First-principles data

* CdTe2Zn in P3m1, point defect Gd_Cd, in the growth environment that most promotes this defect: r2SCAN+rVV10 with HSE06 band edges formation energy with Fermi level in mid gap 1.27 eV
* weberite-type O7TaY3 in C2221, point defect Ta_Y, 8c position, (x, y, z) = (0.23, 0.27, 0.26), growth chemical potentials minimizing the defect's E_form: r2SCAN with HSE06 band edges (remark: further charges may be stable) formation energy with Fermi level in mid gap -1.38 eV
* WSb2O6 in P-1, Sb on W's site, site 2i at 0.27 0.77 -0.0, in the growth that favours it most: r2SCAN with HSE06 band edges (remark: further charges may be stable) formation energy with Fermi level in mid gap 1.04 eV
* AlO6ScTe in P-31c, point defect Si_Al, in the growth environment that most promotes this defect: r2SCAN with HSE06 band edges (remark: further charges may be stable) formation energy with Fermi level in mid gap 0.55 eV
* K2O9Si3Zr in P63/m, vanadium replacing Zr, in the growth environment that most promotes this defect: r2SCAN with HSE06 band edges formation energy with Fermi level in mid gap 0.28 eV
* BaSrO2 in R-3m, Fe on Sr's site, in the growth that favours it most: r2SCAN with HSE06 band edges formation energy with Fermi level in mid gap 1.10 eV
* BO9Tb3W in P63, point defect W_i, in the growth environment that most promotes this defect: r2SCAN with HSE06 band edges (remark: further charges may be stable) formation energy with Fermi level in mid gap 1.20 eV
* GeHf3O8 in I-42m, point defect Al_Ge, in the growth environment that most promotes this defect: r2SCAN with HSE06 band edges formation energy with Fermi level in mid gap -0.20 eV
* Ba3F3N in P21/m, point defect La_Ba, 2e (0.08, 0.25, 0.37), μ_i from equilibrium with the host's decomposition phases: r2SCAN with HSE06 band edges (remark: further charges may be stable) formation energy with Fermi level in mid gap 0.05 eV
* BaN2Zr in P4/nmm, point defect S_N, 2c position, (x, y, z) = (0.25, 0.25, 0.68), growth chemical potentials minimizing the defect's E_form: r2SCAN with HSE06 band edges (remark: further charges may be stable) formation energy with Fermi level in mid gap 0.74 eV
* β-Li3O4P, point defect Zn_Li, 4b position, fractional coordinates 0.25, 0.33, 0.5, optimal growth conditions for forming the defect: r2SCAN with HSE06 band edges (remark: further charges may be stable) formation energy with Fermi level in mid gap 0.51 eV
* polar orthorhombic O2Zr, point defect Ta_Zr, in the growth environment that most promotes this defect: r2SCAN with HSE06 band edges formation energy with Fermi level in mid gap -1.11 eV